Simulation summary

With PET-MAD-S 1.6 (machine-learned potential), we obtain for ordered SrSn$_{0.75}$Si$_{0.25}$ (space group Pmm2) (remark: without LO-TO splitting) a top optical phonon of 240 cm-1.